[r2SCAN+rVV10] C₁₂H₂₂Au₂Cl₆F₄P₂ (space group #12): mean Bader atomic volume of gold = 31.4 Å³, mean Bader atomic volume of carbon = 8.6 Å³, mean Bader atomic volume of phosphorus = 11.2 Å³, mean Bader atomic volume of hydrogen = 6.4 Å³, mean Bader atomic volume of chlorine = 31.3 Å³, mean Bader atomic volume of fluorine = 14.5 Å³
[r²SCAN] gallium titanium nitride (Ga₂Ti₅N₃) (space group #166): mean Bader atomic volume of gallium = 20.8 Å³, mean Bader atomic volume of titanium = 9.3 Å³, mean Bader atomic volume of nitrogen = 11.3 Å³
[r²SCAN] yttrium iridium gallium silicide (Y₂Ir₄GaSi₃) (space group #115): mean Bader atomic volume of yttrium = 14.4 Å³, mean Bader atomic volume of iridium = 23.6 Å³, mean Bader atomic volume of gallium = 12.4 Å³, mean Bader atomic volume of silicon = 10.8 Å³
[r²SCAN] Sc-Pt compound ScPt₂ (space group #12): mean Bader atomic volume of scandium = 9.5 Å³, mean Bader atomic volume of platinum = 19.9 Å³
[r²SCAN] yttrium scandium oxide (Y₃ScO₆) (space group #148): mean Bader atomic volume of yttrium = 12.9 Å³, mean Bader atomic volume of scandium = 8.4 Å³, mean Bader atomic volume of oxygen = 15.6 Å³
[r2SCAN+rVV10] Hg₃HfTe₂F₆ (space group #164): mean Bader atomic volume of mercury = 28.6 Å³, mean Bader atomic volume of hafnium = 9.8 Å³, mean Bader atomic volume of tellurium = 32.6 Å³, mean Bader atomic volume of fluorine = 15.8 Å³
[r²SCAN] scandium zirconium vanadium antimonide (ScZrV₂Sb₂) (space group #107): mean Bader atomic volume of scandium = 12.2 Å³, mean Bader atomic volume of zirconium = 17.2 Å³, mean Bader atomic volume of vanadium = 14.7 Å³, mean Bader atomic volume of antimony = 30.7 Å³
[r²SCAN] Ni-Pt-Cu-In compound NiPtCuIn (space group #216): mean Bader atomic volume of nickel = 11.6 Å³, mean Bader atomic volume of platinum = 19.1 Å³, mean Bader atomic volume of copper = 11.3 Å³, mean Bader atomic volume of indium = 14.5 Å³